monoclinic Sn4AsTe2S (P2/m), neutral S_{Te} (site 1 of 2), pure-element reservoirs, 32-atom supercell by r²SCAN+rVV10 → formation energy -0.2 eV
trigonal TaGe2 (P3_112), neutral V_{Ge}, 27-atom supercell, Ge-rich conditions by PET-MAD-S 1.6 (machine-learned potential) → formation energy 0.9 eV
orthorhombic Ir13Fe3 (Amm2), neutral V_{Ir} (site 2 of 7), 32-atom supercell, Ir-rich conditions by r²SCAN+rVV10 (remark: doubtful: it includes the strain energy of another functional's geometry) → formation energy 2.4 eV
trigonal Ni6BSi2 (P31m), neutral Ni_{Si}, pure-element reservoirs, 27-atom supercell by r2SCAN → formation energy 2.0 eV
orthorhombic ordered Sn0.75Si0.25O2 (Immm), neutral V_{Sn} (site 1 of 2), pure-element reservoirs, 36-atom supercell by r²SCAN+D3(BJ) → formation energy 12.3 eV
tetragonal In3PtTi12 (P4/mmm), neutral V_{Ti} (site 4 of 5), pure-element reservoirs, 32-atom supercell by r2SCAN → formation energy 1.6 eV
SnPt2SSe5 (P3m1), neutral S vacancy, 36-atom cell, from the pure elements by r²SCAN+D3(BJ) → formation energy 2.2 eV
Ca2Ir4NiP3 (P-4m2), neutral Ca vacancy, 30-atom cell, from the pure elements by LDA (remark: doubtful: it includes the strain energy of another functional's geometry) → formation energy 4.7 eV